Crystal  Space group  Case  Theory  E$_{vac}$ − E$_{F}$ [eV]
Mg4Pt2PdAg  R-3m  (11-20) surface, 6.7 Å film  DFT-HSE06  4.10
La$_{5}$ScZn$_{4}$  -  (110)-cut slab, approx. thickness 8 Å, Cu instead of the outermost Zn  optPBE-vdW  3.09